Calculated properties

crystal  space group  system  theory  remark  E_f [eV]
RuPtAl4  R-3m, no. 166  neutral Ru_Al (4-fold site), 24-atom cell, from the pure elements  PBEsol  -  2.2
MnAu14Ge  Amm2, no. 38  neutral V_Au (site 4 of 7), 32-atom cell, from the pure elements  HSE06  doubtful: it includes the strain energy of another functional's geometry  0.1
MnAuO3  P21/m, no. 11  neutral Au_i, 30-atom cell, from the pure elements  HSE06  not the ground state; doubtful: it includes the strain energy of another functional's geometry  3.9
FrRb2TaTe4  I-42m, no. 121  neutral V_Rb, 32-atom cell, from the pure elements  HSE06  doubtful: it includes the strain energy of another functional's geometry  3.1
CdI3  C2  neutral I vacancy (site 1 of 4), 32-atom cell, Cd-rich  r2SCAN  -  1.2
InGa2As2Sb  Cm, no. 8  neutral H_i, 36-atom cell, from the pure elements  HSE06  doubtful: it includes the strain energy of another functional's geometry  1.9
K3MnH5  I4/mcm, no. 140  neutral V_H (1-fold site), 36-atom cell, from the pure elements  HSE06  not the ground state; doubtful: it includes the strain energy of another functional's geometry  1.3
ordered Cs0.6Li0.4Br  Imm2, no. 44  neutral V_Br (3-fold site), 30-atom cell, from the pure elements  PBEsol  doubtful: it relaxed to a cell whose proportions differ from the given one's by over 8%  4.1